BLYP+D3(BJ) run on LaFI2 (P63/mmc, no. 194), two-dimensional structure, 1 layer finished: electron affinity (EA) = 3.5 eV
optB88-vdW run on InGaSTe (R3m), sheet, 3 layers (remark: doubtful) finished: electron affinity (EA) = 5.8 eV